Task: estimate the r²SCAN+rVV10 result for C12H12MnN10O2 [P2_1/c].
Answer: ⟨μ_spin(Mn)⟩ including induced moments 5 μ_B

Q: What does r²SCAN+U+rVV10 give for RbCoBr3 [P6_3/mmc]?
A: The ⟨μ_spin(Co)⟩ including induced moments is 3 μ_B.